r²SCAN molecular dynamics run on pristine Cu(110) after an uptake of 16.7 N atoms nm⁻², recoil ejection of N from the surface, PKA: N with 4 N–Cu bonds to the surface, depth from topmost atom: 0.05 Å, direction: outward normal, cell: 0.72 nm², temperature: 0 K (remark: this method missed its lab check on differences between elements' cohesive energies) finished: E_th for recoil ejection = 5.99 eV, threshold recoil energy as a multiple of the removal energy without relaxation = 1.06
r²SCAN molecular dynamics run on rearranged form of bare monoclinic HfO2(001), then modified (O replaced by S: 11.4 per nm²), recoil ejection of S from the surface, kick along the outward normal to the S atom, which has 6 S-Hf bonds to the surface and lies 1.84 Å below the highest atom, 1.06 nm² cell at 0 K (remark: not checked against measurements; it passes close to another atom) finished: E_th for recoil ejection = 9.83 eV, threshold recoil energy as a multiple of the removal energy without relaxation = 1.48